NaCaSb (space group Pnma, no. 62) by DFT-r2SCAN -> volume 31.5 Å³/atom
Na2PdH3 (space group P4/mmm) by DFT-HSE06 -> volume 15.9 Å³/atom
Na₂MnTe₂ (space group Ibam, no. 72) by r2SCAN+rVV10 -> shear modulus 10 GPa
K₂CuO₂ (space group Ibam, no. 72) by DFT-r2SCAN -> magnetic moment 0.00 μB/atom
HfVAl (space group R-3m, no. 166), no spin by DFT-r2SCAN -> density 8.44 g/cm³, cohesive energy 5.17 eV/atom, states at Fermi level 0.868 per eV per atom
Lu₅Mg₂₄ (space group I-43m, no. 217) by DFT-r2SCAN -> formation energy -0.03 eV/atom
CsWSbO₆ (space group Imma, no. 74) by DFT-r2SCAN -> magnetic moment 0.00 μB/atom
ScReB4 (space group P6/mmm) by DFT-r2SCAN -> bulk modulus 263 GPa
Fe₉Co₄Si₃ (space group Fm-3m, no. 225) by DFT-r2SCAN -> magnetic moment 1.72 μB/atom
ErSi (space group Cmcm, no. 63) by DFT-PBE -> density 7.73 g/cm³, energy above competing phases -81 meV/atom, states at Fermi level 0.50 per eV per atom [lab value: density = 7.852 g/cm³ (TlI type, X-ray)]
SrFeSi (space group P4/nmm) by DFT-r2SCAN -> magnetic moment 0.00 μB/atom
thortveitite-type Mn₂V₂O₇ by DFT-PBE -> computed least direct gap 0.67 eV [lab value: Mn2V2O7 (phase not stated): smallest direct gap = 1.75 eV (film, optical direct transition)]
Cs₂MnF₅ (space group P4/mmm, no. 123) by DFT-HSE06 -> computed least direct gap 4.24 eV, density 3.86 g/cm³
AcTh₂O₄N (space group R3m, no. 160) by DFT-r2SCAN -> density 9.82 g/cm³, energy above competing phases 29 meV/atom, cohesive energy 7.39 eV/atom
half-Heusler TiIrSn by DFT-r2SCAN -> formation energy -0.67 eV/atom
CuAuTe₄ (space group P2/c, no. 13) by DFT-HSE06 -> computed band gap 0.00 eV
K₂CrF₅ (space group P4/mmm, no. 123) by r2SCAN+U -> largest atomic moment 2.38 μB, magnetisation 0.00 T, lead of parallel spins over the best other order -15 meV per magnetic atom
K₃As₇ (space group P1, no. 1) by r2SCAN+rVV10 -> volume 32.5 Å³/atom
NaMnFeO₃ (space group C222, no. 21) by r2SCAN+U -> magnetic moment 0.00 μB/atom
KCoF₄ (space group Cmcm, no. 63) by r2SCAN linear response, Monte Carlo -> Néel temperature by linear response 216 K
Pd₂SeSCl₂ (space group Cm, no. 8) by DFT-HSE06 -> computed band gap 1.76 eV
HfTaMn4 (space group F-43m) by DFT-r2SCAN -> volume 14.4 Å³/atom
Li₂CdSiSe₄ (space group I-4, no. 82) by HSEsol -> magnetic moment 0.00 μB/atom
MgTaBO₅ (space group C2/c, no. 15) by DFT-PBE -> density 5.79 g/cm³, cohesive energy 6.56 eV/atom
LiClO₄ (space group I-42m, no. 121) by HSEsol -> formation energy -0.63 eV/atom [lab value: LiClO4 (Pnma): formation enthalpy = -381 kJ/mol (298.15 K)]
NaBaSb (space group P-62m) by DFT-r2SCAN -> volume 35.5 Å³/atom
Cs₄BS₂I₃ (space group P-62m, no. 189) by DFT-HSE06 -> computed least direct gap 3.73 eV
TaMn (space group R-3m, no. 166) by DFT-r2SCAN -> volume 15.2 Å³/atom
Gd₂Ni₃B₆ (space group Cmmm, no. 65) by DFT-r2SCAN -> bulk modulus 192 GPa
CoF₄ (space group I-43m, no. 217) by DFT-r2SCAN -> volume 15.7 Å³/atom
CdPt₃S₄ (space group Pmmm, no. 47) by DFT-r2SCAN -> density 8.33 g/cm³, energy above competing phases 98 meV/atom, cohesive energy 4.25 eV/atom
CuNiO2 (space group C2/m) by r2SCAN+U -> volume 9.5 Å³/atom